First-principles data

Q: What does SCAN give for cubic Si3N4 (remark: doubtful: it includes the strain energy of another functional's geometry)?
A: The energy difference ΔE with respect to the P63/m phase is 160.5 meV atom⁻¹.